Simulation summary

Q: What does PBEsol give for the (0 0 1) Pb3S2Se surface (space group Immm, #71) (thickness t = 12.7 Å)?
A: The mean nearest-neighbor separation is 2.791 angstrom, the slab thickness between the outermost nuclei is 10.59 angstrom and the shortest interatomic distance is 2.757 angstrom.

Q: What does PBEsol give for the (11-20) WHfN2 surface (space group P-6m2, #187) (thickness t = 4.4 Å)?
A: The mean nearest-neighbor separation is 2.087 angstrom, the slab thickness between the outermost nuclei is 2.958 angstrom and the shortest interatomic distance is 2.015 angstrom.

Task: estimate the PBEsol result for a (110) film of AlNi (around 8 angstroms thick, outermost aluminum swapped out for copper).
Answer: mean nearest-neighbor separation 2.401 angstrom, thickness d from the bottommost to the topmost atom 5.940 angstrom and nearest-neighbour distance from a substitution site to the rest of the slab 2.464 angstrom

Q: What does PBEsol give for the (111) surface of L12 TaCo3 (space group Pm-3m) (6.2 Å film)?
A: The mean nearest-neighbor separation is 2.487 angstrom, the slab thickness between the outermost nuclei is 4.049 angstrom and the shortest interatomic distance is 2.484 angstrom.